Simulation summary

CoSi2 [Fm-3m], free-standing 0.75 nm thick (110) film, 4 atomic layers, with 5 N atoms/nm² adsorbed in an ordered layer on the top face
functional: PBEsol on rescaled r2SCAN geometries
remark: this method missed its lab check on elements' work functions
work function (mean of the top and bottom faces): 5.23 eV

Ir [Fm-3m], freestanding 0.63-nm-diameter nanowire oriented along the [110] direction, 6 atoms per unit cell
functional: PBEsol on rescaled r2SCAN geometries
remark: this method missed its lab check on elements' work functions; the relaxation wasn't fully converged
work function: 5.28 eV